Calculations on triclinic Cu$_{4}$W$_{3}$MoO$_{16}$ in P1, triclinic with r²SCAN+U yield an atomic volume of 11 Å3/atom. Calculations on Sr4SbPBr2 in P2/m, No. 10 with r²SCAN+rVV10 yield an atomic volume of 34 Å3/atom. With r2SCAN, we obtain for LaTc2Si2B in P4/mmm an atomic volume of 16 Å3/atom. With r2SCAN, we obtain for Ir2VGa in I4/mmm an atomic volume of 14 Å3/atom.